ordered InP0.75As0.25 [Cm] by rSCAN => directionally averaged hole effective mass (harmonic mean) 0.161 m0
Sr2TiSnO6 [Pmm2] by LDA (remark: doubtful) => directionally averaged hole effective mass (harmonic mean) 1.091 m0
ordered W0.5Mo0.5S1.5Se0.5 [Cm], (100)-plane biaxial strain: +1.5% by PBE+D3(BJ) => directionally averaged hole effective mass (harmonic mean) 0.663 m0, strain energy per atom 6.426 meV/atom, avg. in-plane stress (+ = tension) 3.897 GPa
scandium niobate [P-4m2] by r²SCAN => directionally averaged hole effective mass (harmonic mean) 1.390 m0